First-principles data

At the r2SCAN level, an O vacancy with added N near the interface of amorphous HfO2 on amorphous In3GaZn2O8 (6.4 Å into the amorphous In3GaZn2O8 from interface 1) (remark: one site in one model; a metastable level in HSE06; the glass itself may hold the carrier; the defect moves or rebonds away from this site; includes a wider rearrangement of the stack; its depth differs with its charge; the same calculation in HSE06 missed its lab check) shows a transition level above valence band of amorphous In3GaZn2O8 (+4/+3) of 0.48 eV.
At the HSE06 level, N on O's site near the interface of amorphous Al2O3 on amorphous In3GaZn2O8 (0.1 Å into the amorphous In3GaZn2O8 from interface 1) (remark: one site in one model; one charge is only metastable; the glass itself may hold the carrier; includes a wider rearrangement of the stack; its depth differs with its charge; this method missed its lab check) shows a transition level above valence band of amorphous In3GaZn2O8 (+2/+1) of 2.51 eV.